RuNb2Cr2N5 (space group No. 44) by r2SCAN (remark: doubtful: it includes the strain energy of another functional's geometry) -> ΔHf -0.70 eV/atom